{"formula": "Ba4In2Te2Se5", "sg": "No. 127", "case": "Co_In", "xc": "the study of a defect (r2SCAN+rVV10, against HSE06's band edges)", "mid-gap defect formation energy in the most favourable chemical-potential limit [eV]": 0.20}